{"compound": "N8TaZr7", "space_group": "P-6m2", "method": "r2SCAN meta-GGA", "crystal density [g/cm^3]": 8.15, "energy relative to competing phases [meV per atom]": 47, "atomization energy per atom [eV/atom]": 7.21, "N(EF) [per eV per atom]": 0.21}
{"compound": "Be6Ni", "space_group": "R-3", "method": "r2SCAN meta-GGA", "crystal density [g/cm^3]": 3.25, "energy relative to competing phases [meV per atom]": 85, "atomization energy per atom [eV/atom]": 4.05, "N(EF) [per eV per atom]": 0.25}
{"compound": "ErNaO2", "space_group": "C2/c", "method": "r2SCAN meta-GGA", "crystal density [g/cm^3]": 7.03}
{"compound": "GaNaSb4", "space_group": "F222", "method": "r2SCAN+rVV10", "crystal density [g/cm^3]": 5.05, "energy relative to competing phases [meV per atom]": 61, "atomization energy per atom [eV/atom]": 2.71}
{"compound": "AsBiCsZn", "space_group": "I4/mmm", "method": "r2SCAN+rVV10", "crystal density [g/cm^3]": 6.16, "energy relative to competing phases [meV per atom]": 61, "atomization energy per atom [eV/atom]": 2.39, "N(EF) [per eV per atom]": 0.65}
{"compound": "KMoO3", "space_group": "Pm-3m", "method": "r2SCAN meta-GGA", "crystal density [g/cm^3]": 5.06, "energy relative to competing phases [meV per atom]": -1, "atomization energy per atom [eV/atom]": 5.23, "N(EF) [per eV per atom]": 0.21}
{"compound": "O5V2", "space_group": "P2_1/m", "method": "r2SCAN+U", "crystal density [g/cm^3]": 2.90, "energy relative to competing phases [meV per atom]": 38, "expt.": "O5V2 (shcherbinaite, Pmmn): density = 3.36 g/cm³ (synthetic)"}
{"compound": "Ag4Au2Pd4Po4Te7", "space_group": "R-3m", "method": "r2SCAN+rVV10", "crystal density [g/cm^3]": 9.70, "energy relative to competing phases [meV per atom]": 87, "atomization energy per atom [eV/atom]": 3.24, "N(EF) [per eV per atom]": 0.57}
{"compound": "AuSb4Te7", "space_group": "P-3m1", "method": "r2SCAN+D4", "crystal density [g/cm^3]": 6.99, "energy relative to competing phases [meV per atom]": 24, "N(EF) [per eV per atom]": 0.28}
{"compound": "Mg2O5Tl2", "space_group": "P6_3/mmc", "method": "r2SCAN meta-GGA", "crystal density [g/cm^3]": 7.09, "energy relative to competing phases [meV per atom]": 167, "atomization energy per atom [eV/atom]": 4.00}
{"compound": "AlIn2N3", "space_group": "Cmc2_1", "method": "r2SCAN meta-GGA", "crystal density [g/cm^3]": 6.08, "energy relative to competing phases [meV per atom]": 12, "atomization energy per atom [eV/atom]": 4.39}
{"compound": "YScTe3Se", "space_group": "P-1", "method": "r2SCAN meta-GGA", "crystal density [g/cm^3]": 5.56, "energy relative to competing phases [meV per atom]": 78, "atomization energy per atom [eV/atom]": 4.29}
{"compound": "2H-VTe2", "space_group": "P63/mmc", "method": "r2SCAN+rVV10", "crystal density [g/cm^3]": 6.47, "energy relative to competing phases [meV per atom]": 136, "atomization energy per atom [eV/atom]": 3.72}
{"compound": "HgSe", "space_group": "Pnma", "method": "r2SCAN meta-GGA", "crystal density [g/cm^3]": 8.03, "energy relative to competing phases [meV per atom]": 31, "atomization energy per atom [eV/atom]": 1.73, "expt.": "HgSe (F-43m): density = 8.25 g/cm³ (300 K), cohesive energy = 1.82 eV per atom (298 K)"}
{"compound": "Au2CdPd3", "space_group": "P4/nmm", "method": "r2SCAN meta-GGA", "crystal density [g/cm^3]": 13.91, "energy relative to competing phases [meV per atom]": 7, "atomization energy per atom [eV/atom]": 3.64, "N(EF) [per eV per atom]": 0.24}
{"compound": "CuNbRb2Te4", "space_group": "Pca2_1", "method": "r2SCAN meta-GGA", "crystal density [g/cm^3]": 4.51, "energy relative to competing phases [meV per atom]": 17, "atomization energy per atom [eV/atom]": 3.40}